monoclinic HfO2, Re(Hf), net spin 1 μB at charge +2 and 2 μB at charge +1 | DD-r2SCAN (remark: such values missed their lab check) | relaxation energy in charge state +2, from the equilibrium geometry of charge state +1: 0.98 eV | electron–phonon coupling strength (Huang–Rhys factor) in charge state +2, from the geometry of charge state +1: 22 | accepting-mode phonon energy ħΩ for charge state +2, along the +2/+1 configuration coordinate: 38 meV | relaxation energy in charge state +1, from the equilibrium geometry of charge state +2: 1.05 eV | electron–phonon coupling strength (Huang–Rhys factor) in charge state +1, from the geometry of charge state +2: 24 | accepting-mode phonon energy ħΩ for charge state +1, along the +2/+1 configuration coordinate: 37 meV
a-SiO2 with a surface OH coverage of 4.1 per nm², reaction O-[C6H15Si]* + HfCl4 → O-HfCl3* + [C6H15Si]Cl at a full inhibitor layer of butyl(dimethylamino)dimethylsilane (bound by SiMe2(nBu)(NMe2) + H* → SiC6H15* + C2H7N; 2.1 per nm²), 1.45 nm² cell, gas at 10 Pa | transition-state theory on optB88-vdW//r2SCAN+rVV10 (remark: not checked against measurements; one patch of a glass that a learned potential made; the slab has a lower form; with estimated vibrations) | log10 of the site-normalized net reaction rate in s⁻¹ at 150 °C, with competing channels neglected: -14.7 | log10 of the site-normalized net reaction rate in s⁻¹ at 250 °C, with competing channels neglected: -12.0 | log10 of the site-normalized net reaction rate in s⁻¹ at 350 °C, with competing channels neglected: -10.1
bare (110) face of molybdenum, MoCl5 adsorbed on a full inhibitor layer of benzenethiol (bound by PhSH → C6H5* + S* + ½ H2; 2.0 per nm²), less one molecule per cell,, 1.54 nm² cell | transition-state theory on rev-vdW-DF2//r2SCAN+rVV10 (remark: not checked against measurements; with estimated vibrations) | k_B T² d ln k_des/dT for molecular desorption at 400 °C: 6.12 eV | log10 of the rate constant for non-dissociative desorption in s⁻¹ at 250 °C: -40.9 | log10 of the rate constant for non-dissociative desorption in s⁻¹ at 400 °C: -27.8 | log10 of the rate constant for non-dissociative desorption in s⁻¹ at 550 °C: -19.4
aqueous conversion of [NbO(HPO4)(OH)2(H2O)]⁻ (distorted octahedral, singlet, ligand bound by 2 phosphoryl O, protonated at phosphoryl O) to [NbO(HPO4)(OH)2]⁻ (square pyramidal, singlet, ligand bound by 2 phosphoryl O, protonated at phosphoryl O), balanced by liquid water; ligand, in any protonation state: phosphate | PBE0-D3(BJ)/SMD//B3LYP-D4 with no outer waters (remark: not checked against measurements) | ΔG° at 25 °C: -0.9 kJ/mol
Sn6 cluster adsorbed on monolayer WSe2, unreacted with the surface | rev-vdW-DF2 (remark: the same calculation in r2SCAN+rVV10 missed its lab check; the flat form isn't level) | energy of the heaped or upright form less the flat-lying form: -0.96 eV
bare W(110), reaction C4H9* + H2O → C4H10 + OH* at a full inhibitor layer of butanethiol (bound by BuSH → C4H9* + S* + ½ H2; 2.7 per nm²), 1.48 nm² cell, gas at 10 Pa | transition-state theory on rev-vdW-DF2//r2SCAN+rVV10 (remark: r2SCAN+rVV10 missed its lab check on layers' densities and losses; includes a rearrangement of the surface) | Arrhenius E_a of the reaction from the adsorbed state at 250 °C: 0.82 eV | lg(k/s⁻¹) for the reaction starting from the adsorbed state, 250 °C: 4.9
bare (0001) face of ruthenium, reaction MoO2Cl2 → MoO2Cl* + Cl* at a full inhibitor layer of pyridine (bound by pyridine → pyridine*; 2.5 per nm²), 1.57 nm² cell | optB88-vdW//r2SCAN+rVV10 (remark: not checked against measurements; a lower path may exist; the inhibitors move aside, over an unknown barrier; the top may be a constrained point on the way into the layer) | apparent activation energy relative to the separated reactants: -0.61 eV
anatase TiO2(101), initially without adsorbates, modified by swapping 2.6 O per square nanometre for 2 Cl apiece, reaction O(surface) + 2 HCl(g) → 2 Cl(surface) + H2O(g), 1.16 nm² cell | RPBE//r2SCAN+rVV10 (remark: not checked against measurements) | integral reaction energy at this coverage, averaged from zero coverage: -0.34 eV | mean energy of reaction for raising the coverage from 1.7 per nm² to this value: -0.31 eV